Simulation summary

Crystal & System & Functional & Remark & Result \\
\hline
a-Al$_2$O$_3$/a-InGaZn$_4$O$_7$ stack & O atom (bonded to 1 Si at 1.65 Å, 1 Ga at 1.90 Å and 1 Zn at 2.17 Å; bonded to the added Si; 3.9 Å into the amorphous InGaZn4O7 from the interface) at Si on Zn's site with added H (charge +1; 2.6 Å into the amorphous InGaZn4O7 from the interface) in a stack & PBEsol ΔSCF on HSE06 geometries & atoms' shifts narrowly missed their lab check; one small model of the interface; includes a wider rearrangement of the stack & O 1s XPS peak shift toward higher binding energy from the average position inside the amorphous InGaZn$_4$O$_7$ before the defect is introduced 1.80 eV; oxygen 1s chemical shift excluding final-state screening, referred to the average photoemission line inside the amorphous InGaZn$_4$O$_7$ film without the defect 1.13 eV; core-hole relaxation contribution to the O 1s chemical shift vs. the defect-free a-InGaZn$_4$O$_7$ interior average 0.67 eV \\
O_i in a-InGaZnO$_4$ & charge -2, as an oxide ion, with O bonded to Ga at 1.90 Å, Zn at 1.96 Å, Zn at 1.98 Å & r2SCAN meta-GGA & a learned potential made the glass & highest harmonic LVM wavenumber of the defect in a rigid host 545 cm⁻¹; Bader charge on that O atom -1.30 e \\
*CHCHC(O)CCHC → *CCHC(O)CCHC + *H over Mo(110) & - & RPBE//rev-vdW-DF2 & not checked against measurements & energy of reaction with all species adsorbed separately -0.32 eV \\
HfO$_2$ (polar orthorhombic, No. 29) doped with Gd and Nb on 6.25% and 6.25% of the cation sites respectively & zero stress, single Hf$_{28}$Gd$_2$Nb$_2$O$_{64}$ SQS, homogeneous polarization switching via the tetragonal phase & DFT-LDA & the same calculation in r2SCAN+rVV10 missed its lab check; probably an upper bound; real films switch at far lower fields & homogeneous-switching coercive field from the path's steepest slope, forward 14.4 MV/cm; backward intrinsic coercive field (maximum-slope estimate from the switching path) 15.6 MV/cm \\
surface-fluorinated monoclinic HfO$_2$(-111) (F coverage: 18.3 atoms/nm²) & reaction Hf(HCOO)2* + 2 F* → Hf vacancy + HfF2(HCOO)2(g) at a top Hf atom (originally bonded to already come out onto the surface, 6.3 Å from its site, and has 6 F), on a reconstructed surface, cell area 1.31 nm² & rev-vdW-DF2//r²SCAN+rVV10 & not checked against measurements; the surface has many rebuilt forms, and lower ones may exist; the surface is metastable, as it has a lower form & desorption energy of the volatile etch product 3.11 eV \\
initially bare wurtzite ZnO(10-10) with 6.0 O/nm² each replaced by 2 F & 1.34 nm^2 surface supercell & r²SCAN+rVV10 & from a provisional projection & average F–Zn ICOHP of added F bonded to 2 Zn -1.72 eV; mean F-Zn bond order (ICOBI) for added F bonded to 2 Zn 0.19 \\
bare Pt(111) & bis(cyclopentadienyl)ruthenium adsorbed, 1.07 nm² cell & transition-state theory on rev-vdW-DF2//r²SCAN+rVV10 & this method missed its lab check on desorption; crowded by its periodic images; its electronic state is in doubt; the adsorbed molecule has a nearly broken bond & Arrhenius activation energy of molecular desorption at 250 °C 1.78 eV; decadic logarithm of the molecular desorption rate constant in s⁻¹ at 150 °C -3.1; decadic logarithm of the molecular desorption rate constant in s⁻¹ at 250 °C 1.0; decadic logarithm of the molecular desorption rate constant in s⁻¹ at 350 °C 3.7; decadic logarithm of the molecular desorption rate constant in s⁻¹ at 450 °C 5.6 \\
SiO$_2$/GaN stack with interfaces on the polar GaN faces & N atom (bonded to 4 Ga at 1.91 to 2.08 Å; 2.3 Å from the defect's centre; 3.3 Å into the GaN from the interface at the N face (000-1) of GaN) at interstitial H (charge -1; 2.0 Å into the GaN from the interface at the N face (000-1) of GaN) in a stack & PBEsol ΔSCF on HSE06 geometries & atoms' shifts narrowly missed their lab check; one small model of the interface & N 1s BE shift vs. the same atom without the defect -0.74 eV; contribution of initial-state effects to the nitrogen 1s XPS shift compared with the same atom without the defect -0.71 eV; core-hole screening contribution to the N 1s shift with respect to the same atom in the absence of the defect -0.03 eV \\
IrAl(110) / TaN(0001) (WC type, Ta-terminated) coincidence interface containing interstitial N & one solute atom per 1.14 nm², with TaN strained -0.4% and -4.2% to fit a 9:16 surface-cell match at 5.9° rotation & r2SCAN meta-GGA & not checked against measurements; an idealized interface, with no sites tried inside the TaN; the host has moments that may be an artifact; the conductor would break within itself first & bulk-to-free-surface segregation energy of an interstitial solute, bulk IrAl to TaN fracture surface (negative ⇒ segregation favoured) -6.09 eV \\
the reaction CH3CCHCCH3* → CH3CCHCCH2* + H* on Co/Si-terminated CoSi(100) & - & harmonic transition-state theory on rev-vdW-DF2 & this method missed its lab check on barriers & log10 of the forward rate constant in s⁻¹ at 200 °C 10.2; log10 of the forward rate constant in s⁻¹ at 300 °C 10.8; log10 of the forward rate constant in s⁻¹ at 400 °C 11.3; log₁₀(k_−1/s⁻¹), reverse step, per site with θ = 1 for each reacting adsorbate, T = 300 °C 8.5 \\
amorphous indium gallium zinc oxide with an atomic ratio of In:Ga:Zn = 1:3:6 & H atom (of a hydroxyl; nearest O at 1.002 and 1.61 Å; its O has Zn at 2.02 Å (which has 4 O), In at 2.20 Å (6 O), In at 2.26 Å (6 O)) at interstitial H (charge -1; as a hydroxyl; nearest metals Zn at 2.4 Å, Zn at 2.7 Å, In at 2.7 Å, In at 2.7 Å and In at 2.8 Å) & r2SCAN meta-GGA & such values missed their lab check, which had only other elements; a learned potential made the glass; metals trap two of the electrons, and in HSE06 such forms are almost never as stable as charge +1; includes a lasting rearrangement of the glass & quadrupolar coupling C_Q(²H) 0.185 MHz; EFG asymmetry parameter η 0.05 \\
reaction 4/3 RhAl(s) + RhCp(CO)2(g) → 2/3 Al2O3(s) + 7/3 Rh(s) + 23/4 C(s) + 5/4 CH4(g) & - & r²SCAN+rVV10//rev-vdW-DF2 & this method missed its lab check, putting depositions too far uphill & electronic energy change of the reaction, ΔE -7.96 eV; free energy change of the reaction at 200 °C, 1 bar of each gas -7.38 eV; free energy change of the reaction at 300 °C, 1 bar of each gas -7.26 eV; free energy change of the reaction at 400 °C, 1 bar of each gas -7.13 eV \\
one added water molecule (whole or as two hydroxyls) in amorphous In-Zn oxide (In:Zn = 5:1) & at a site beside a void where it rests at charge 0 as two hydroxyls, with O bonded to In at 2.25 Å, In at 2.33 Å, In at 2.36 Å, and O bonded to In at 2.18 Å, In at 2.28 Å, In at 2.35 Å, Fermi level at the conduction band minimum, against water vapour & HSE06 (relaxed in HSE06) & a learned potential made the glass; not checked against measurements, and a related check on crystals missed; without dispersion; one site in one model & E^f (q = 0) -1.34 eV \\
zinc-blende ZnS(110), with one H2S for each top Zn, a third of them split into SH and H & surface S atom (bonded to H and Zn, and to Hf of the adsorbate; 0.3 Å below the adsorbate-free surface's top heavy atom; one of 2 alike) beside the adsorbed product of the step S-H* + HfCl4 → S-HfCl3* + HCl, coverage 0.82 per nm² & r²SCAN ΔSCF on r²SCAN+rVV10 geometries & its lab check passed, but had no case like this; the surface is metastable, as it has a lower form; the product may have lower forms & S 2p3/2 BE (vs. E$_{vac}$ of the adsorbate-free surface, one-point calibration to experiment) 167.17 eV; sulfur 2p3/2 core-electron binding energy shift (ΔCEBE) from the same level in the substrate 0.80 eV; S 2p3/2 core-level shift excluding final-state screening, relative to the same line of the substrate 0.04 eV; S 2p3/2 XPS shift due to final-state effects, measured from the substrate's own peak 0.76 eV \\
β-Si$_3$N$_4$(0001) surface terminated with 6.0 NH$_2$ and 6.0 NH per nm² & band of the symmetric N-H stretch of weakly hydrogen-bonded NH2 bonded to Si (7 modes per cell) at the reacting site before the step N-H* + MoF6 → N-MoF5* + HF, supercell cross-section 1.5 nm² & rev-vdW-DF2 & such values missed their lab check in r2SCAN+rVV10 & harmonic vibrational frequency (intensity-weighted average) 3392 cm⁻¹ \\
amorphous indium gallium zinc oxide with an atomic ratio of In:Ga:Zn = 10:1:1 & In atom (bonded to 6 O; 3.96 Å from the defect) at an O vacancy holding one H (charge +1; as H on metal; the missing O was bonded to 3 In; nearest metals In at 1.9 Å, In at 2.2 Å, In at 2.8 Å, In at 3.3 Å and In at 3.6 Å) & r2SCAN meta-GGA & such values missed their lab check, which had only other elements; a learned potential made the glass & indium-115 quadrupolar coupling C_Q 164 MHz; EFG asymmetry parameter η 0.62 \\